Calculations on a Ga atom (neighbours O at 1.85, 1.92, 1.99 and 2.00 Å; H at 1.65 Å; nearest metal In at 3.08 Å; 1.65 Å from the defect) at interstitial H (charge -1; as H on metal; nearest metals Ga at 1.6 Å, In at 2.0 Å, Ga at 2.9 Å, Ga at 3.1 Å and Ga at 3.1 Å) in amorphous InGaZnO4 of low density (5.24 g/cm³) with HSE06 ΔSCF on r2SCAN geometries (remark: not checked against measurements; a learned potential made the glass; usually not the lowest form at this charge; without the cell's charged background, about 0.2 eV higher per unit of positive charge) yield a Ga 2p chemical shift in binding energy, referenced to the average of all Ga sites in the defect-free film of -0.16 eV.